Calculated properties

[r2SCAN] HfPN3 in Amm2: elastic Debye temperature = 481.6 K
[HSE06] BiSbTe2Se, atomically thin sheet: calculated band gap = 1.2 eV
[rev-vdW-DF2] LiSbO2 in P4mm, No. 99, [110] axis strained uniaxially by -0.8%: mean transverse strain = 0.543 %
[EAM (force field)] intermetallic Fe2PtNi in I4/mmm, No. 139: volume = 12 Å³/atom
[PET-OMat-S+D3(BJ) (machine-learned potential)] lithium silver selenide LiAgSe in P2_1, No. 4, (001) plane strained biaxially by +1.5% (remark: doubtful): energy relative to the unstrained cell = 1.878 meV/atom, mean in-plane stress, positive in tension = 0.983 GPa
[PBEsol] scandium orthoaluminate in C2/m, No. 12, under uniaxial strain of -2.25% in the [100] direction, other dimensions fixed: energy relative to the unstrained cell = 4.678 meV/atom, uniaxial stress, positive in tension = -5.520 GPa
[r2SCAN+D3(BJ)] ordered In0.125Ga0.875Se0.875S0.125 in P3m1, No. 156, +1.5% shear deformation between [1-100] and [0001]: mean distance to the nearest neighbour = 2.457 Å, shortest distance from S to its first shell of neighbours = 2.385 Å, longest distance from S to its first shell of neighbours = 2.385 Å
[PBEsol] ordered Cd0.5Zn0.5S in R3m, No. 160, (10-10) plane strained biaxially by -1% (remark: without LO-TO splitting): top optical phonon = 330 cm-1
[HSE06@PBE] NaLaSn2O6 in Fm-3m: calculated band gap = 3.5 eV
[PBE] carborundum in R-3m, No. 166, [11-20] axis strained uniaxially by -0.8%: calculated smallest direct gap = 1.782 eV; vs measured: unstrained SiC (3C, F-43m): smallest direct gap = 5.8 eV (X5v-X1c critical point transition, assigned with band calculation, reflectivity)
[PBE] HfSi4C5 in P3m1, No. 156 (remark: doubtful: it includes the strain energy of another functional's geometry): energy of formation = -0.1 eV/atom
[LDA] tantalum hafnium nitride Ta2HfN3 in P-6, No. 174, constrained to the Ta2NbN3 lattice: density of states within about 0.2 eV of the Fermi level = 0.223 states/eV per atom
[PBEsol] zirconium nitride Zr3N in R-3c, No. 167, (0001) plane strained biaxially by -1.5% (remark: without LO-TO splitting): top optical phonon = 525 cm-1
[PBE] ordered Sn1.5Ge1.5N4 in Pm, No. 6, (100) plane strained biaxially by +0.75%: energy relative to the unstrained cell = 0.726 meV/atom, mean in-plane stress, positive in tension = 1.348 GPa
[PBEsol] Li2InGaO4 in P2/m: density = 5.504 g/cm³, mean distance to the nearest neighbour = 2.086 Å, lattice constant a = 5.215 Å, lattice constant b = 3.046 Å, lattice constant c = 5.305 Å, β of the conventional cell = 110.1 °
[r2SCAN] Cd5S3Se2 in I-4m2: lattice constant a = 4.236 Å, lattice constant c = 29.84 Å, density = 5.063 g/cm³, mean distance to the nearest neighbour = 2.582 Å
[PBEsol] A-site-ordered perovskite BaLaCo2O6 in P4/mmm: density of states within about 0.2 eV of the Fermi level = 0.841 states/eV per atom, spin polarisation near the Fermi level = -76.13 %, largest spin moment on one atom = 1.761 μB
[MACE-MPA-0 (machine-learned potential)] TiBiFe2O6 in R3: bulk modulus = 124 GPa
[WC] ordered TlCl0.5Br0.5 in P4/mmm, No. 123: volume = 28 Å³/atom
[PBEsol] Mg3Hg3S5Se in P3m1, No. 156: volume = 20 Å³/atom
[r2SCAN] barium zirconium titanium oxide Ba3ZrTi2O9 in P4/mmm, No. 123 (remark: doubtful): hole mass (harmonic mean over directions) = 1.287 m_e
[PBEsol] sodium mercury arsenide Na4HgAs2 in R-3m, No. 166, constrained to the Na4HgP2 lattice (remark: doubtful): static permittivity = 10
[PBEsol] TiSiCSn in Pmm2, No. 25: energy of formation = 0.4 eV/atom
[r2SCAN] hafnium titanium molybdenum carbide Hf2TiMoC4 in C2/m, No. 12: volume = 11 Å³/atom
[r2SCAN] trizinc diphosphide in Pn-3m, No. 224, at 1.5 gigapascals: lattice constant a = 5.614 Å, density = 4.844 g/cm³, mean distance to the nearest neighbour = 2.431 Å, mean distance from the P site to its 6 nearest neighbours = 2.431 Å; vs measured: Zn3P2 (tetragonal, P42/nmc) at ambient pressure: density = 4.54 g/cm³ (calculated from unit cell)
[PET-OMAD-S (machine-learned potential)] zirconium silver silicide ZrAgSi2 in P4/nmm, No. 129: volume = 17 Å³/atom
[PET-OMat-S (machine-learned potential)] TaSe4 in P4/mcc: elastic constant C44 = 26.63 GPa, Poisson's ratio (Hill average) = 0.240, longitudinal speed of sound in a polycrystal = 3.504 km/s, transverse speed of sound in a polycrystal = 2.049 km/s, elastic Debye temperature = 238.4 K
[SevenNet-l3i5 (machine-learned potential)] Cd6S3Se2Te in P3m1 (remark: without LO-TO splitting): top optical phonon = 261 cm-1
[rev-vdW-DF2] ordered W0.25Mo0.75Te2 in P-6m2, No. 187, (0001) plane strained biaxially by -1.2%: strain normal to the (0001) plane = 0.629 %
[MACE-MPA-0 (machine-learned potential)] intermetallic NiCoAl in F-43m, No. 216: energy of formation = 0.0 eV/atom
[PBEsol] titanium aluminum nitride Ti4AlN3 in P6_3/mmc, No. 194, +2% (0001) biaxial strain, out-of-plane dimension fixed: energy relative to the unstrained cell = 13.99 meV/atom, mean in-plane stress, positive in tension = 9.861 GPa
[optB86b-vdW] perovskite-type Mn4C, (111) plane strained biaxially by -2% (remark: doubtful): net moment = 0.0 μB/atom